MoSSe/MoSSe bilayer in AbA AbA stacking whose lower layer has its Se side up and upper layer its Se side down, sequence S-Mo-Se then Se-Mo-S from the bottom, 8 GPa out-of-plane compression, bottom-to-top site notation, anions capitalized
functional: HSE06-D3(BJ) on r2SCAN+rVV10 geometries
remark: not checked against measurements; sensitive to the layer spacing, which this method didn't relax
GSFE (enthalpy) w.r.t. AbA BcB stacking: 402.68 meV per unit cell